Crystal  Space group  Theory  V/N [Å^3/atom]
K2PtI3Br  Amm2  r2SCAN  40.1
AgPd₃  Cmmm  PBEsol  15.0